Calculated properties

With DFT-r2SCAN, we obtain for monoclinic MgCd₂Zn₃O₆ [Cm, no. 8] (P = 15 GPa) a lattice parameter a of 12.13 Å, a b lattice parameter of 3.236 Å, a c-axis lattice parameter of 7.577 Å, a mass per unit volume of 6.231 g/cc, a mean distance to the closest neighbouring atom of 1.946 Å and a minimum first-shell coordination distance d_min of O of 1.900 Å.
With r2SCAN+D3(BJ), we obtain for ZrSnS2Se2 [Cm] (-1.2% biaxial strain in the (100) plane) a lattice parameter a of 13.66 Å, a b lattice parameter of 3.683 Å, a c-axis lattice parameter of 6.455 Å, a mass per unit volume of 4.914 g/cc, a mean distance to the closest neighbouring atom of 2.591 Å and a minimum first-shell coordination distance d_min of Se of 2.664 Å.
Calculations on monoclinic Sc₂AlGa₃Sb₆ [Cm, no. 8] (P = 1.5 GPa) with DFT-PBE yield a lattice parameter a of 13.00 Å, a b lattice parameter of 5.569 Å, a c-axis lattice parameter of 8.491 Å, a mass per unit volume of 5.869 g/cc, a mean distance to the closest neighbouring atom of 2.778 Å and an average distance from the Sb site to its 5 nearest neighbors of 2.891 Å.
Calculations on Hf2Ag [I4/mmm] (at 3 GPa) with DFT-PBEsol yield a lattice parameter a of 3.154 Å, a c-axis lattice parameter of 11.69 Å, a mass per unit volume of 13.28 g/cc, a mean distance to the closest neighbouring atom of 2.942 Å, a minimum first-shell coordination distance d_min of Ag of 2.942 Å and a first-shell Ag bond distance (max.) of 3.154 Å.
With DFT-r2SCAN, we obtain for monoclinic Ge₆Sn₂Se₇Te [Pm, no. 6] (biaxially strained by +3% in the (001) plane) a lattice parameter a of 10.24 Å, a b lattice parameter of 4.149 Å, a c-axis lattice parameter of 9.878 Å, a mass per unit volume of 5.666 g/cc, a mean distance to the closest neighbouring atom of 2.680 Å and a minimum first-shell coordination distance d_min of Se of 2.581 Å.
With PBE+U, we obtain for MnHfO3 [Pnma] a lattice parameter a of 5.598 Å, a b lattice parameter of 7.903 Å and a c-axis lattice parameter of 5.413 Å.
With DFT-r2SCAN, we obtain for Ru4Pt2NiAl7 [P4mm] (-2.4% uniaxial strain along [110]) a lattice parameter a of 2.991 Å, a c-axis lattice parameter of 20.62 Å, a mass per unit volume of 9.381 g/cc, a mean distance to the closest neighbouring atom of 2.517 Å, a minimum first-shell coordination distance d_min of Ru of 2.487 Å and a first-shell Ru bond distance (max.) of 3.003 Å.
With DFT-PBEsol, we obtain for tetragonal Ba₂TiSnO₆ [P4/mmm, no. 123] a lattice parameter a of 4.067 Å, a c-axis lattice parameter of 8.098 Å, a mass per unit volume of 6.659 g/cc, a mean distance to the closest neighbouring atom of 2.166 Å, a minimum first-shell coordination distance d_min of Sn of 2.034 Å and a first-shell Sn bond distance (max.) of 2.102 Å.
With DFT-r2SCAN, we obtain for tetragonal Pb₃Cd₃S₂Se₄ [P4mm, no. 99] (biaxially strained by +0.8% in the (110) plane) a lattice parameter a of 4.216 Å, a c-axis lattice parameter of 17.53 Å, a mass per unit volume of 7.134 g/cc, a mean distance to the closest neighbouring atom of 2.788 Å, a minimum first-shell coordination distance d_min of Pb of 2.812 Å and a strain perpendicular to the (110) plane of -0.208 %.
Calculations on hexagonal MgCo₆Ge₃Si₃ [P6̄m2, no. 187] (P = 3 GPa) with DFT-PBE yield a lattice parameter a of 4.970 Å, a c-axis lattice parameter of 7.518 Å, a mass per unit volume of 7.023 g/cc and a mean distance to the closest neighbouring atom of 2.373 Å.
Calculations on TiPt3Si4 [Pm] (-0.75% biaxial strain in the (001) plane) with DFT-r2SCAN yield a lattice parameter a of 5.502 Å, a b lattice parameter of 3.540 Å, a c-axis lattice parameter of 6.242 Å, a mass per unit volume of 10.18 g/cc, a mean distance to the closest neighbouring atom of 2.444 Å and a minimum first-shell coordination distance d_min of Si of 2.400 Å.
With DFT-r2SCAN, we obtain for rhombohedral Ga₂PSb [R3m, no. 160] (P = 8 GPa) a lattice parameter a of 3.959 Å, a c-axis lattice parameter of 19.56 Å, a mass per unit volume of 5.481 g/cc and a mean distance to the closest neighbouring atom of 2.364 Å.
With DFT-PBE, we obtain for monoclinic KLiH₂Te₂ [Pm, no. 6] (uniaxially strained by +0.8% along [001]) a lattice parameter a of 4.800 Å, a b lattice parameter of 5.208 Å, a c-axis lattice parameter of 7.229 Å, a mass per unit volume of 2.889 g/cc, a mean distance to the closest neighbouring atom of 2.029 Å and a minimum first-shell coordination distance d_min of Li of 2.343 Å.
With PBE+U, we obtain for tetragonal Rb₂CoAs₂O₇ [P4̄2₁m, no. 113] a lattice parameter a of 8.411 Å and a c-axis lattice parameter of 6.207 Å.
With DFT-r2SCAN, we obtain for SnGeTe2 [C2/m] (-1.5% biaxial strain in the (100) plane) a lattice parameter a of 22.81 Å, a b lattice parameter of 4.304 Å, a c-axis lattice parameter of 7.540 Å, a mass per unit volume of 6.354 g/cc, a mean distance to the closest neighbouring atom of 3.021 Å and a minimum first-shell coordination distance d_min of Sn of 3.055 Å.
Calculations on orthorhombic CuFeSiO₄ [Pnma, no. 62] with PBE+U yield a lattice parameter a of 10.98 Å, a b lattice parameter of 5.992 Å and a c-axis lattice parameter of 4.830 Å.